Compound  Space group  Case  Theory  avg. NN distance rNN [Å]  Shortest interatomic contact [Å]
La2Al2Ge  Cmcm  (1 0 0) face, film 6.1 angstroms in thickness  r2SCAN  2.824  2.491